DFT results

crystal, case, method, remark, "electronic adsorption energy ΔE_ads, exothermic negative [eV]"
"SiHCl3/α-quartz SiO2(0001) (bare, Si–O–Si-terminated)", "non-dissociative adsorption, θ = 0.70 nm⁻²", RPBE-D3//r2SCAN+rVV10, not checked against measurements, -0.34
"HCl adsorbed on chlorinated α-Al2O3(0001), with 5.1 terminal Cl and 5.1 bridging OH per nm²", "non-dissociative adsorption, θ = 0.73 nm⁻²", RPBE-D3//r2SCAN+rVV10, not checked against measurements, -0.08